Simulation summary

Ti3Ru3GeSi2 (space group P-62m) was studied in PBEsol, where its c33 equals 253.6 GPa, its c44 equals 106.0 GPa, its polycrystalline Poisson's ratio ν (Hill average) equals 0.313, its aggregate compressional wave velocity VP equals 6.679 km/s, its transverse acoustic velocity vT in polycrystalline form equals 3.485 km/s and its Debye temperature (elastic) equals 478.2 K.

TlCu2InCl6 (space group R-3) was studied in vdW-DF-cx, where its c33 equals 22.02 GPa, its c44 equals 4.50 GPa, its polycrystalline Poisson's ratio ν (Hill average) equals 0.440, its aggregate compressional wave velocity VP equals 2.634 km/s, its transverse acoustic velocity vT in polycrystalline form equals 0.863 km/s and its Debye temperature (elastic) equals 97.09 K.

Mg3TaRh4 (space group R-3m) was studied in PBEsol, where its c33 equals 286.1 GPa, its c44 equals 72.17 GPa, its polycrystalline Poisson's ratio ν (Hill average) equals 0.284, its aggregate compressional wave velocity VP equals 5.341 km/s, its transverse acoustic velocity vT in polycrystalline form equals 2.933 km/s and its Debye temperature (elastic) equals 396.2 K.

Within GAM, RbKLi2Se2 (space group P4mm) is found to have a c33 of 29.07 GPa, a c44 of 11.28 GPa, a polycrystalline Poisson's ratio ν (Hill average) of 0.244, an aggregate compressional wave velocity VP of 3.530 km/s, a transverse acoustic velocity vT in polycrystalline form of 2.054 km/s and a Debye temperature (elastic) of 225.3 K.